| Compound | Space group | Theory | Result |
|---|---|---|---|
| TaBa2SbO6 | No. 146 | a calculation of effective masses (r2SCAN on HSE06's structure, without spin-orbit coupling) | lowest hole effective mass in any crystal direction 0.75 m_e; mh* along the heaviest direction 1.01 m_e; splitting between the top two valence bands at the VBM 1.95 eV; closest approach in energy of the next band to the lowest conduction band in the vicinity of the CBM 0.25 eV; smallest energy separation to the next band among states near the valence band maximum 1.80 eV |
| lutetium cadmium indium sulfide (LuCd2InS4) | No. 164 | a calculation of effective masses (r2SCAN on HSE06's structure, without spin-orbit coupling) | lowest hole effective mass in any crystal direction 0.67 m_e; mh* along the heaviest direction 1.35 m_e; splitting between the top two valence bands at the VBM 1.10 eV; closest approach in energy of the next band to the lowest conduction band in the vicinity of the CBM 1.61 eV; minimum same-k energy spacing between the topmost valence band and the next near the valence band maximum in r²SCAN 0.81 eV |
| BaSb2O6 | P-31m | a calculation of effective masses (r2SCAN on HSE06's structure, without spin-orbit coupling) | lowest hole effective mass in any crystal direction 3.19 m_e; mh* along the heaviest direction 5.47 m_e; splitting between the top two valence bands at the VBM 0.39 eV; closest approach in energy of the next band to the lowest conduction band in the vicinity of the CBM 2.79 eV; smallest energy separation to the next band among states near the valence band maximum 0.00 eV; energy separation between the CBM and the opposite-spin conduction band edge 0.00 eV |
| cubic TaKO3 | - | a calculation of effective masses (r2SCAN on HSE06's structure, without spin-orbit coupling) | lowest hole effective mass in any crystal direction 2.01 m_e; mh* along the heaviest direction 2.01 m_e; splitting between the top two valence bands at the VBM 0.00 eV; closest approach in energy of the next band to the lowest conduction band in the vicinity of the CBM 0.00 eV; smallest energy separation to the next band among states near the valence band maximum 0.00 eV |